Simulation summary

MgZn4SSe4 in R3m by GGA-PBEsol → volume 22.4 Å3/atom
trigonal Al3As3Si3SeS2 in #157 by rVV10 → volume 23.7 Å3/atom
trigonal Sn2In2Te5 (tin indium telluride) in #164 by DFT-LDA → volume 29.8 Å3/atom
tetragonal CsNaLiTaS4 in #82 by r2SCAN meta-GGA → volume 27.9 Å3/atom